Simulation summary

Formula  Symmetry  Method  Refractive index at 589 nm with excitons
Mg6O5Se  C2/m  HSE06+BSE  2.074